Simulation summary

- aqueous cleavage of the Si-C bond of SiF3-CH2Cl (a cluster model of a low-k film, as made or after a plasma) by acid hydrolysis with H3O⁺, 3 additional explicit water molecules, 1 M etchant, associative mechanism: PBE0-D3(BJ)/SMD//B3LYP-D4 (remark: this method missed its lab check; probably too high, as the hydronium must stay beside the bond) Gibbs free energy of activation ΔG‡ at 25 °C for the greatest climb from the reactants or any previously reached minimum 174.0 kJ mol⁻¹, log10 of the reaction rate per bond in 1/s from the Eyring equation at 25 °C with 1 M etchant -17.7
- Al4Sb3As (space group P-43m, no. 215), Al-site K, atomically ordered alloy: G₀W₀@r2SCAN + r2SCAN+rVV10 relaxation energies (remark: spin-orbit coupling matters here, and is left out; not converged with the cell's size; not checked against measurements) (-/2-) defect level above the top of the valence band 0.95 eV
- P-4m2 Si3Ge with 7.5×10²⁰ Be atoms/cm³ occupying 6.25% of the Ge positions, neutral dopants arranged periodically in an ordered alloy, fixed undoped r2SCAN cell, without spin-orbit interaction: HSE06 on r2SCAN geometries (remark: this method missed its lab check) m*_opt (holes) 0.374 m0, unscreened plasma frequency 2.36 eV
- heterobilayer with PtSe2 on top of polar CuInP2Se6, √3×√3/1×1 supercell, twist angle 30°, polar layer strained to match, its polarization pointing away from PtSe2, which is on its Cu-free side: optB86b-vdW (remark: not checked against measurements; sensitive to the choice of valence shells) interlayer binding energy per unit area 22.34 meV/Å^2, interlayer separation measured between the facing planes of atoms 2.960 Å
- PdLuGe (space group Imm2, no. 44), after r2SCAN structural relaxation, unit cell with a < c < b: r2SCAN+SOC average Fermi velocity 5.14 ×10⁵ m/s
- surface reaction Rh(cyclo[C(CHCH3)CHCHCHCH])(cod)(ads) → Rh(cod)(ads) + cyclo[C(CHCH3)CHCHCHCH](ads) on Rh(211), cod: 1,5-cyclooctadiene: RPBE//rev-vdW-DF2 (remark: a bond is so stretched that an adsorbate may be little more than its pieces; an adsorbate's ring lies on the surface, and has nearly left its metal) activation barrier relative to the adsorbed reactant 0.25 eV
- ferroelectric NbLiO3 (space group R3c, no. 161), Nb-site Pd: DD-RSH-CAM nearest-neighbour Pd–O distance, charge state -3 2.14 Å, Pd off-site displacement, q = -3 0.14 Å, nearest-neighbour Pd–O distance, charge state -4 2.15 Å, Pd off-site displacement, q = -4 0.04 Å
- Si-Si scission by F⁻(aq) (Si model cluster: SiF3-Si(OH)3), 3 additional explicit water molecules, 1 M etchant, associative mechanism: ωB97M-V/C-PCM//B3LYP-D4 (remark: this method missed its lab check) fourth-TS Gibbs energy measured from the separated reactants, Si-O forms and H transfer, 25 °C 37.4 kJ mol⁻¹, Int4 free energy relative to the separate reactants at 25 °C (bond broken, new group on the centre) 4.9 kJ mol⁻¹, free energy at 25 °C of the 5th transition state, with 2 H transfers, taking the separated reactants as zero 22.9 kJ mol⁻¹, Gibbs energy ΔG of the post-reactive complex relative to the reactants at infinite separation (25 °C) -172.3 kJ mol⁻¹
- (101) surface of α-cristobalite SiO2 with a single-silanol density of 4.9 nm⁻², surface O atom (bonded to H and Si, and to Mn of the adsorbate; donating an H bond to O; 0.3 Å below the adsorbate-free surface's top heavy atom) beside the adsorbed product of the step O-H* + Mn(MeCp)(CO)3 → O-Mn(CO)3* + MeCpH, adsorbate coverage of 0.61 per nm²: r2SCAN ΔSCF on r2SCAN+rVV10 geometries (remark: its lab check passed, but had no case like this; the product may have lower forms) O 1s BE (vs. E_vac of the adsorbate-free surface, one-point calibration to experiment) 538.73 eV, O 1s BE shift from the substrate signal 0.76 eV, O 1s BE shift from the substrate line (initial-state part only) 0.71 eV, screening component of the substrate-referenced oxygen 1s binding-energy shift 0.05 eV
- single Hf atom on freestanding h-BN monolayer with a 21.8° tilt grain boundary of pentagon-heptagon (5-7) pairs containing N-N bonds, adsorption site on approach from below: r2SCAN+rVV10 (remark: this method missed its lab check) z (mid-plane of the sheet = 0) -1.97 Å
- Cu_6 on clean InP(110), most stable configuration found, no reaction with the surface: DFT-PBEsol (remark: the same calculation in r2SCAN+rVV10 missed its lab check; an atom lies within the surface; may include a change of the surface itself; includes the cost of raising sunken adatoms to the surface; includes a change of depth between the clusters; the intact adatom is only metastable; rests on an intact structure that is metastable against reacting with the surface; the flat form isn't level) single-atom removal energy, referenced to an isolated adatom on the surface 0.99 eV
- amorphous oxide with a metal composition of In:Ga:Zn = 4:1:1, O atom (bonded to 3 In and 1 Ga; 3.70 Å from the defect) at an O vacancy holding one H (charge -1; as H on metal; the missing O was bonded to 3 In and 1 Zn; nearest metals In at 1.9 Å, Zn at 2.2 Å, In at 2.3 Å, In at 2.5 Å and Ga at 3.2 Å): HSE06 on r2SCAN geometries (remark: such values missed their lab check; a learned potential made the glass; it may ionize in a larger cell; metals trap two of the electrons, and in HSE06 such forms are almost never as stable as charge +1) nuclear quadrupole coupling constant C_Q of ¹⁷O 2.78 MHz
- Si3H8* → SiH3SiHSiH3* + H* on the Ni-terminated (100) surface of δ-Ni2Si (b < a < c setting) with 2.9 PF3/nm² preadsorbed, periodic surface cell of 1.05 square nanometres: harmonic transition-state theory on optB88-vdW//rev-vdW-DF2 (remark: the same calculation in rev-vdW-DF2 missed its lab check on clean surfaces' barriers; the layer rearranges into a higher form than its reference, and a lower one may exist) log10 of the probability of reaction per impinging gas molecule at 300 °C, provided the layer does not block it 0.0
- adsorbate-free RuO2(110), ordered monolayer of the carboxylic acid C13H26O2 (R-COOH → RCOO* + H*, R = dodecyl, H* on a surface anion), coverage 2.55 molecules nm⁻², 1 per surface cell: rev-vdW-DF2 (remark: not checked against measurements; r2SCAN+rVV10's magnetism here may be an artefact) work function of the bare surface 5.69 eV
- 4H-polytype SiC(0001) with every topmost Si atom bearing one OH, ordered monolayer of the aminosilane C15H35NOSi (O-H* + R-SiMe2(NMe2) → O-SiMe2R* + HNMe2, R = 11-hydroxyundecyl): optB88-vdW on rev-vdW-DF2 geometries (remark: not checked against measurements; on the hexagonally stacked one of this polytype's two terraces; a small difference, which magnifies errors) incremental reaction energy per added molecule (2.44 → 3.05 nm⁻², negative if exothermic) -1.5 eV
- Au/GaAs(110) (single adatom, bare surface): transition-state theory on PBEsol with r2SCAN+rVV10's prefactor (remark: the same calculation in r2SCAN+rVV10 missed its lab check on barriers) adatom hop rate per path along the second-easiest diffusion direction at 25 °C 0.0024 s⁻¹, adatom hop rate per path along the second-easiest diffusion direction at 100 °C 2.3 s⁻¹, adatom hop rate per path along the second-easiest diffusion direction at 250 °C 5500 s⁻¹, adatom hop rate per path along the second-easiest diffusion direction at 400 °C 410000 s⁻¹
- the reaction 5 TiI4(g) + 23 SiH3N(CH3)2(g) → Ti5Si3(s) + 23 CH3NCH2(g) + 20 SiH3I(g) + 16 H2(g): optB88-vdW//rev-vdW-DF2 (remark: this method missed its lab check, putting depositions too far uphill) ΔE_rxn (electronic) 37.90 eV, reaction Gibbs energy at 200 °C with all gaseous species at partial pressures of 1 bar 13.32 eV, reaction Gibbs energy at 300 °C with all gaseous species at partial pressures of 1 bar 9.14 eV, reaction Gibbs energy at 400 °C with all gaseous species at partial pressures of 1 bar 4.94 eV
- gas-phase protolysis Ta((CH3)3CN)(N(CH3)2)3 + (CH3)3CNH2 → Ta((CH3)3CNH)((CH3)3CN)(N(CH3)2)2 + HN(CH3)2: ωB97X-D3(BJ) entropy change from separated reactants to the transition state on the singlet potential energy surface at 298 K and 1 bar -200.1 J/(mol K), ΔZPE‡ (singlet, relative to separated reactants) -5.0 kJ mol⁻¹
- amorphous oxide with a metal composition of In:Ga:Zn = 2:1:2, O atom (neighbours Ga at 1.84 Å (which has 4 O), Zn at 2.02 Å (5 O), Zn at 2.04 Å (4 O); 2.44 Å from the defect) at interstitial H (charge -1; as H on metal; nearest metals Zn at 1.7 Å, Ga at 2.0 Å, Zn at 2.0 Å, Ga at 3.1 Å and Zn at 3.2 Å): HSE06 ΔSCF on r2SCAN geometries (remark: not checked against measurements; a learned potential made the glass; usually not the lowest form at this charge; without the cell's charged background, about 0.2 eV higher per unit of positive charge) O 1s chemical shift in binding energy, referenced to the average of all O sites in the defect-free film -0.69 eV
- ZrHfO4 (space group Pc, no. 7), O-site F paired with O-site F, polar orthorhombic phase, Hf and Zr in alternate (001) planes, charge -1, spin 1/2, on the O site with 1 Hf and 2 Zr at a mean 2.11 Å and the O site with 1 Hf and 2 Zr at a mean 2.11 Å, about C1 symmetry, nucleus: O with 2 Hf at 2.04 to 2.07 Å and 2 Zr at 2.18 to 2.83 Å, 2.18 Å from the atom with the most spin: DFT-HSE06 (remark: this charge is never the stable one) isotropic part of the ¹⁷O hyperfine tensor -6.41 MHz, ¹⁷O anisotropic hfi parameter (A∥ − a)/2 -5.71 MHz, ¹⁷O quadrupole coupling constant 1.71 MHz, quadrupole asymmetry parameter 0.36, spin-up minus spin-down electron count in the atom's Voronoi cell 0.070 electrons, site-projected net spin of s character (PAW sphere) 0.001 electrons
- amorphous In-Zn-O with In:Zn = 1:5, O atom (of those within 4 Å) whose 1s level changes most at an O vacancy (charge +2): r2SCAN with half a core hole (remark: such values missed their lab check; a learned potential made the glass; some sites aren't minima in HSE06; some sites include a lasting rearrangement of the glass) mean shift of the O K-edge absorption onset for the 3 sites coordinated by 2 In and 2 Zn, relative to the same atom in the defect-free structure -0.20 eV, mean shift of the O K-edge absorption onset for the 11 sites coordinated by 1 In and 3 Zn, relative to the same atom in the defect-free structure -0.46 eV, mean O K-edge threshold shift with respect to the defect-free structure at the same site, 9 sites bonded to 4 Zn 0.09 eV, defect-induced shift of the O K-edge XANES centroid for the same atom (mean of 25 sites) -0.16 eV, minimum signed shift among 25 sites of the O K-edge NEXAFS centroid from that of the same atom in the defect-free cell -0.81 eV, defect-induced shift of the O K-edge XAS centroid for the same atom (highest of 25 sites) 0.32 eV
- the reactant complex of the gas-phase protolysis Pt(CH3O)(CH3)(CO)2 + CH3OH → Pt(CH3O)2(CO)2 + CH4, singlet: ωB97M-V//ωB97X-D3(BJ) (remark: not checked against measurements) enthalpy relative to the separated reactants at 298 K -36.2 kJ mol⁻¹
- cubic diamond (C), substitutional O impurity paired with a substitutional Sn impurity, charge-state-specific ground-state geometry: DFT-r2SCAN (+/0) defect level above the top of the valence band 1.10 eV, pressure dependence of the (+1/0) level above EV, d(ET − EV)/dP -2 meV/GPa, pressure coefficient of the (+1/0) transition level relative to the conduction band, as depth below the CBM 7 meV/GPa
- Pca2₁ Hf0.5Zr0.5O2 with 6.25% Ca on cation sites, compensated by vacancies on 3.12% of O sites, epitaxially strained to the (111) plane of the polar phase at -2% biaxial strain, in its own lowest-energy orientation, single Hf15Zr15Ca2O62 SQS: DFT (LDA) (remark: not checked against measurements) shortest axis of the pseudocubic unit cell 4.970 Å, intermediate edge length of the pseudocubic cell 5.031 Å, longest pseudocubic lattice parameter 5.156 Å
- HNMe2 + clean NiO(100) adsorption system, intact molecule, surface coverage 0.73 nm^-2: RPBE-D3//r2SCAN+rVV10 (remark: not checked against measurements; no Hubbard U) adsorption energy (negative if bound) -1.23 eV
- ZrSiO4 (space group I41/amd, no. 141), Zr-site Y paired with Zr-site Y, charge -1, spin 1/2, about Cs symmetry, nucleus: O with 1 Si at 1.68 Å and 2 Y at 2.34 to 2.47 Å, with the most spin: DFT-HSE06 atomic p spin population ρp (PAW sphere) 0.626 electrons
- amorphous In-Ga oxide (In:Ga = 1:5), Ga atom (neighbours O at 1.86, 1.88, 1.90, 1.97 and 2.00 Å; nearest metal Ga at 2.85 Å; 5.46 Å from the defect) at an O vacancy (charge +1; the missing O was bonded to 1 In and 2 Ga; nearest metals In at 2.1 Å, Ga at 2.2 Å, Ga at 2.4 Å, Ga at 2.8 Å and Ga at 2.8 Å): LAK on r2SCAN geometries (remark: not checked against measurements; a learned potential made the glass; the isotropic part lacks core polarization; this form is never the stable one in HSE06) ⁶⁹Ga isotropic hyperfine coupling constant 43.1 MHz, smallest-magnitude principal value of the ⁶⁹Ga hyperfine tensor 40.7 MHz, ⁶⁹Ga hyperfine tensor eigenvalue of second-largest magnitude 41.0 MHz, largest-magnitude principal component of the gallium-69 hyperfine interaction 47.5 MHz
- HfAl3 (space group I4/mmm, no. 139), tetragonal D0_22-ordered, space group I4/mmm (No. 139): PBEsol on rescaled r2SCAN geometries (remark: not checked against measurements) ballistic conductance per cross-sectional area of the bulk crystal for [1-10] transport at 300 K 0.462 ×10¹⁵ S/m²
- Cd substituting for Ti at the (11-21)[1-100] symmetric tilt grain boundary in hcp Ti, one Cd atom per 0.25 nm² of GB area, tension normal to the GB at 0 K, lateral lattice parameters fixed, 36-site bicrystal, minimum width 5.1 Å, GB spacing 13 Å: RPBE (remark: not checked against measurements; a lower structure of the boundary may exist; the cell's two boundaries interact; the boundary hardly binds this guest, so it's unlikely to reach this coverage; usually a few % past an instability) peak normal stress σ_max in an ab initio tensile test 11.2 GPa
- AlInP2 (space group P-4m2, no. 115), Fe interstitial: DD-RSH-CAM (remark: this charge state isn't settled) nearest-neighbour Fe–P distance, charge state +2 2.42 Å, nearest-neighbour Fe–P distance, charge state +1 2.31 Å, nearest-neighbour Fe–P distance, charge state 0 2.38 Å
- interstitial C in a stack of monoclinic HfO2(010) between TiN(001) electrodes with 7.5 more O per nm², 0.7 Å from the electrode's outer plane at interface 1, 9.4×10¹³ per cm²: DFT-PBEsol (remark: one site in one model) number of electrons transferred from the defect to the electrode (Bader) 0.69, QTAIM atomic charge of C 0.84 e
- AlN(0001), with OH on three in four of the top Al atoms and H2O on the rest, N atom (bonded to 2 C and Hf; accepting an H bond from O; one of 3 alike) of intact adsorbed Hf(NMe2)4, coverage 1.00 per nm²: PBEsol ΔSCF on r2SCAN+rVV10 geometries (remark: its lab check passed, but had no case like this; the slab has an unscreened polarization field; the surface is metastable, as it has a lower form; the slab's own field lowers the top's lines by roughly 0.55 eV against the substrate's; at best metastable, as a reacted form is lower) N 1s BE (vs. E_vac of the adsorbate-free surface, one-point calibration to experiment) 402.75 eV, N 1s BE shift from the substrate signal 0.85 eV